r2SCAN run on Cu2RhSe4(0 0 1) slab in P2/m, monoclinic, slab thickness = 11.4 Å finished: WF = 5.2 eV
r2SCAN run on Nb6WPt(1 0 0) slab in I4/mmm, tetragonal, slab thickness = 6.9 Å finished: WF = 4.4 eV
HSE06 run on SrPd2In(10-10) slab in P6_3/mmc, hexagonal, slab thickness = 7.9 Å finished: WF = 3.2 eV
r2SCAN+SOC run on NbWMo3(1 1 0) slab in I4mm, tetragonal, slab thickness = 8.9 Å finished: WF = 4.5 eV
r2SCAN run on HfNb6Mo2(0 0 1) slab in C2/m, monoclinic, slab thickness = 9.3 Å finished: WF = 3.6 eV
r2SCAN run on Ca2Pt2GaSn3(0 1 0) slab in Cm, monoclinic, slab thickness = 10.9 Å finished: WF = 3.9 eV
r2SCAN run on ErTiGe(0 0 1) slab in P4/nmm, tetragonal, slab thickness = 7.6 Å finished: WF = 2.7 eV
r2SCAN run on Nb4N5(1 1 0) slab in I4/m, tetragonal, slab thickness = 19.3 Å finished: WF = 3.4 eV
r2SCAN run on CrB-type TaB(1 0 0) slab, slab thickness = 4.9 Å finished: WF = 4.2 eV; vs experiment: TaB (Cmcm): work function = 2.9 eV
HSE06 run on YFeGe2(11-20) slab in R-3m, rhombohedral, slab thickness = 4.0 Å (remark: not the ground state) finished: WF = 4.0 eV
HSE06 run on IrTe5(0 1 0) slab in C2/m, monoclinic, slab thickness = 4.1 Å finished: WF = 4.5 eV
optB88-vdW run on ScAu, (110)-oriented film, about 14 Å thick, with lithium in place of the outermost scandium finished: WF = 3.6 eV
TM run on Au5Al, (10-10)-oriented film, approximately 13 Å in thickness, {11-20}-oriented in the parent hexagonal frame, mercury in place of the outermost gold finished: WF = 4.4 eV
PBEsol run on Au9Sn(0 1 0) slab in C2/m, monoclinic, slab thickness = 4.2 Å finished: WF = 5.1 eV
SCAN+rVV10 run on CaNiGe(1 0 0) slab in P4/nmm, tetragonal, slab thickness = 6.2 Å finished: WF = 3.2 eV
HSE06 run on Ti5Ru3(1 1 0) slab in P4/mmm, tetragonal, slab thickness = 4.3 Å finished: WF = 4.2 eV
r2SCAN run on Ti2MnFe(1 1 0) slab in P4/mmm, tetragonal, slab thickness = 6.2 Å (remark: doubtful) finished: WF = 4.5 eV
r2SCAN run on VPt4 in I4/m, (110) surface, 13.0 Å film finished: WF = 5.0 eV
HSE06 run on Sc2Ag3Ga2 in Cmmm, (100) surface, 10.3 Å film (remark: doubtful: the differences between the cells may be largely numerical noise or rounding) finished: WF = 3.8 eV
mBEEF run on As2Se3, Br-on-Se substitution (Br_Se) (3-fold site) in a sheet, 1 out of 27 (remark: doubtful) finished: WF = 4.7 eV
HSE06 run on Rh2Pt(1 0 0) slab in Pnma, orthorhombic, slab thickness = 5.4 Å finished: WF = 5.0 eV
HSEsol run on Ca2Mg4Zn(0001) slab in R-3m, rhombohedral, slab thickness = 22.2 Å finished: WF = 3.9 eV
LDA run on NbIrCuAl in F-43m, (110) surface, 4.3 Å film finished: WF = 4.4 eV
HISS run on Au3Al2(10-11) slab in R-3m, rhombohedral, slab thickness = 10.5 Å finished: WF = 4.6 eV
r2SCAN run on IrRh2In4(10-11) slab in R-3m, rhombohedral, slab thickness = 7.7 Å finished: WF = 4.1 eV
r2SCAN run on ScHfP2(10-10) slab in R-3m, rhombohedral, slab thickness = 6.4 Å finished: WF = 4.0 eV
HSE06 run on RhZn2Al6(10-10) slab in P-62m, hexagonal, slab thickness = 12.3 Å finished: WF = 4.5 eV
HSE06 run on Sc2ZrZn, (110) film, about 9 Å thick (on the ordered crystal's own axes), with Al for the outermost Sc finished: WF = 3.7 eV
TM run on Al5Se8, (001)-oriented film, about 10 Å thick, with tellurium in place of the outermost selenium finished: WF = 5.4 eV
HISS run on Sr2Ir2Sn(1 0 0) slab in C2/c, monoclinic, slab thickness = 9.9 Å finished: WF = 3.0 eV
PBEsol run on Rh2Zn4GeSi in P-6m2, (11-20) surface, 4.1 Å film finished: WF = 4.7 eV
HSE06 run on FeAuZn(0 0 1) slab in P4/nmm, tetragonal, slab thickness = 9.5 Å (remark: doubtful) finished: WF = 4.4 eV